First-principles data

| compound | system | functional | remark | dissociation energy at 0 K [eV] |
|---|---|---|---|---|
| the gas-phase dissociation ZnCl(OH)⁺ → ZnCl + OH⁺ | - | ωB97M-V//ωB97X-D3(BJ) | not checked against measurements | 6.01 |
| gas-phase F-loss channel [BF(OH)₂]⁺ → [B(OH)₂]⁺ + F | - | ωB97M-V//ωB97X-D3(BJ) | not checked against measurements | 1.75 |
| gas-phase dissociation Co(iPr-amd)⁻ → Co⁻ + iPr-amd | iPr-amd: N,N'-diisopropylacetamidinato | ωB97M-V//ωB97X-D3(BJ) | not checked against measurements; a ground state's spin is unsure | 2.68 |
| gas-phase dissociation SiMe3⁻ → SiMe2 + CH3⁻ | - | ωB97M-V//ωB97X-D3(BJ) | not checked against measurements | 3.45 |
| bond cleavage in the gas-phase Fe(PF₃) anion yielding neutral Fe and the PF₃ anion | - | ωB97M-V//ωB97X-D3(BJ) | not checked against measurements | 1.21 |
| gas-phase reaction IrOBr₄⁻ → IrBr₄⁻ + O | - | ωB97M-V//ωB97X-D3(BJ) | not checked against measurements; unsure, as CCSD(T) disagrees | 2.92 |
| loss of OH from gas-phase YO(OH)⁺ to form YO⁺ | - | ωB97M-V//ωB97X-D3(BJ) | not checked against measurements | 2.67 |
| gas-phase dissociation AlMe2(vinyl)⁻ → AlMe(vinyl) + CH3⁻ | - | ωB97M-V//ωB97X-D3(BJ) | not checked against measurements; the ion is at best metastable | 3.52 |
| reaction SnF₂(OH)⁺(g) → SnF(OH)(g) + F⁺(g) | - | ωB97M-V//ωB97X-D3(BJ) | not checked against measurements | 10.72 |
| the gas-phase dissociation InH2(NHtBu)⁺ → InH(NHtBu)⁺ + H | - | ωB97M-V//ωB97X-D3(BJ) | not checked against measurements | 1.61 |
| the gas-phase dissociation MeSO3H⁻ (in loosely held pieces) → CH2SO2OH⁻ + H | parent molecule: methanesulfonic acid | ωB97M-V//ωB97X-D3(BJ) | not checked against measurements | 2.17 |
| Bi⁻ + Cl dissociation channel of gas-phase BiCl⁻ | - | ωB97M-V//ωB97X-D3(BJ) | not checked against measurements | 3.71 |
| gas-phase H-loss channel [RuHF]⁺ → [RuF]⁺ + H | - | ωB97M-V//ωB97X-D3(BJ) | not checked against measurements | 1.97 |
| gas-phase H-loss channel [FeH(CO)₄]⁺ → [Fe(CO)₄]⁺ + H | - | ωB97M-V//ωB97X-D3(BJ) | not checked against measurements; far from the other functionals; a ground state's spin is unsure | 1.85 |
| the gas-phase dissociation ZnEtBr⁻ → ZnEt⁻ + Br | - | ωB97M-V//ωB97X-D3(BJ) | not checked against measurements | 3.55 |
| gas-phase dissociation BBr3(py)⁻ → BBr2(py) + Br⁻ | py: pyridine | ωB97M-V//ωB97X-D3(BJ) | not checked against measurements | 1.23 |
| gas-phase dissociation CF3SO3H⁺ → CF3SO2⁺ (as loosely held pieces) + OH | parent molecule: trifluoromethanesulfonic acid | ωB97M-V//ωB97X-D3(BJ) | not checked against measurements | 1.66 |
| gas-phase dissociation SbMe2⁺ → SbMe⁺ + CH3 | - | ωB97M-V//ωB97X-D3(BJ) | not checked against measurements | 2.70 |
| gas-phase dissociation RuCpCl(CO)⁻ → RuCp(CO)⁻ + Cl | - | ωB97M-V//ωB97X-D3(BJ) | not checked against measurements | 4.71 |
| the gas-phase dissociation SiH(SH)⁺ → SiH⁺ + SH | - | ωB97M-V//ωB97X-D3(BJ) | not checked against measurements | 2.77 |
| the gas-phase dissociation NbO2(OH)⁻ → NbO(OH)⁻ + O | - | ωB97M-V//ωB97X-D3(BJ) | not checked against measurements; a ground state's spin is unsure | 7.61 |
| gas-phase dissociation Ru(allyl)I(CO)2⁺ → RuI(CO)2 + allyl⁺ | - | ωB97M-V//ωB97X-D3(BJ) | not checked against measurements | 2.62 |
| gas-phase dissociation Mo(NtBu)2H2⁺ → Mo(NtBu)H2⁺ + NtBu | - | ωB97M-V//ωB97X-D3(BJ) | not checked against measurements; the double hybrid and the other functionals disagree | 3.48 |
| the gas-phase dissociation SnMe(NMe2)⁺ → Sn(NMe2) + CH3⁺ | - | ωB97M-V//ωB97X-D3(BJ) | not checked against measurements | 4.70 |